First-principles data

Mg5NbRh4 (Cmmm) | r²SCAN | bulk modulus B_0 95 GPa
cubic ScO (#225) | GGA-PBEsol | bulk modulus B_0 196 GPa
tetragonal Sr2Nb7O10 (#139) | r²SCAN | bulk modulus B_0 193 GPa
monoclinic Na2BiSbSe4 (#10) | r²SCAN | bulk modulus B_0 39 GPa
tetragonal FePt8 (#139) | r²SCAN | bulk modulus B_0 261 GPa
monoclinic Pb2HfO6 (#14) | r2SCAN+rVV10 | bulk modulus B_0 130 GPa
rhombohedral Ti5Mo2Zn2C6 (#160) | r²SCAN | bulk modulus B_0 206 GPa
hexagonal AuHf3N2 (#194) | r²SCAN | bulk modulus B_0 215 GPa
hexagonal LaMgPd (#189) | r²SCAN | bulk modulus B_0 63 GPa
orthorhombic Ba5Ta6O18 (#47) | r²SCAN | bulk modulus B_0 200 GPa
NiAs-type PtSb (P63/mmc) | r²SCAN | bulk modulus B_0 137 GPa
MoRe2C (P3m1) | r²SCAN | bulk modulus B_0 365 GPa
triclinic ordered Na0.5Li0.5CaMnV2P3O12 (#1) | r2SCAN+U | bulk modulus B_0 107 GPa
orthorhombic BaRu2As2 (#70) | r²SCAN | bulk modulus B_0 109 GPa
LaZr2N3 (P-3m1) | r²SCAN | bulk modulus B_0 205 GPa
tetragonal BaLa2ZnTeSe4 (#140) | r2SCAN+rVV10 | bulk modulus B_0 52 GPa
monoclinic NaRh5In4 (#12) | GGA-PBEsol | bulk modulus B_0 151 GPa
cubic TaFeAs (#216) | r²SCAN | bulk modulus B_0 213 GPa
monoclinic RuRhIr2Pt2 (#10) | r²SCAN | bulk modulus B_0 313 GPa
triclinic ZnGaAlTeSe3 (#1) | r2SCAN+rVV10 | bulk modulus B_0 44 GPa
triclinic Ba3V6O17(O2) (#1) | r²SCAN | bulk modulus B_0 54 GPa
cubic Ca3Pd4Pb13 (#223) | r²SCAN | bulk modulus B_0 56 GPa
rhombohedral KHf4N5 (#166) | r2SCAN+rVV10 | bulk modulus B_0 184 GPa
triclinic Al2Ge5O13 (#2) | r2SCAN+rVV10 | bulk modulus B_0 249 GPa
monoclinic Li3CuGa2Al2Ge8N16 (#6) | r²SCAN | bulk modulus B_0 171 GPa
cubic Ni24OsSi7 (#221) | GGA-PBEsol | bulk modulus B_0 245 GPa
ZrP2 (C2/m) | r²SCAN | bulk modulus B_0 100 GPa
cubic Y2IrAg (#225) | r²SCAN | bulk modulus B_0 105 GPa
tetragonal Na4PtO5 (#87) | r²SCAN | bulk modulus B_0 56 GPa
triclinic Ni37Os2O40 (#1) | r2SCAN+U | bulk modulus B_0 207 GPa
hexagonal Ti4AlO2 (#194) | r²SCAN | bulk modulus B_0 180 GPa
monoclinic KNa10Al11O22 (#8) | r²SCAN | bulk modulus B_0 89 GPa